DFT results

At the r2SCAN level, orthorhombic zirconium titanium nitride ZrTi2N4 in Cmcm, No. 63 shows a stiffness coefficient c11 of 640 GPa, a stiffness coefficient c12 of 105 GPa, a stiffness coefficient c13 of 132 GPa, a stiffness coefficient c22 of 480 GPa, a stiffness coefficient c23 of 175 GPa and a stiffness coefficient c33 of 408 GPa.

According to r2SCAN+rVV10, TaVSe4 in C2/m has a stiffness coefficient c46 of -16.7 GPa.